Computed values

With PBEsol ΔSCF on r2SCAN+rVV10 geometries, we obtain for a surface Si atom (bonded to 3 N; 0.2 Å below the adsorbate-free surface's top heavy atom) beside reacted BCl3 (split into BCl2 (on N) and Cl (on Si)) on bare β-Si3N4 (10-10) surface (θ = 0.76 nm⁻²) (remark: its lab check passed, but had no case like this; other products may be lower) a core-level Si 2p3/2 binding energy (from the vacuum level of the adsorbate-free surface, calibrated to one measured line) of 108.20 eV and a core-level Si 2p3/2 binding-energy shift (relative to the substrate's own line) of 0.93 eV.

With r2SCAN ΔSCF on r2SCAN+rVV10 geometries, we obtain for a Si atom (bonded to 3 O and C) of intact adsorbed (3-aminopropyl)triethoxysilane on dried amorphous SiO2, with strained, exposed Si and 1.4 free OH per nm² (coverage 0.69 per nm²) (remark: its lab check passed, but had no case like this; one small patch, and a learned potential made the glass; the surface is metastable, as it has a lower form) a core-level Si 2p3/2 binding energy (from the vacuum level of the adsorbate-free surface, calibrated to one measured line) of 107.78 eV, a core-level Si 2p3/2 binding-energy shift (relative to the substrate's own line) of -1.03 eV, an initial-state part of the Si 2p3/2 shift (relative to the substrate's own line) of -0.86 eV and a final-state (screening) part of the Si 2p3/2 shift (relative to the substrate's own line) of -0.17 eV.